## diamond cubic elemental silicon, yttrium at an interstitial site (Y_i), charge +2, spin 1/2, about C3v symmetry, nucleus: Si with 4 Si at 2.33 to 2.54 Å and 1 Y at 2.87 Å, 2.87 Å from the atom with the most spin, mean of 3 alike
PBEsol on HSE06 geometries results
remark: the isotropic part lacks core polarization
isotropic ²⁹Si hyperfine coupling a: -4.11 MHz
axial ²⁹Si hyperfine coupling b (A∥ = a + 2b): -6.56 MHz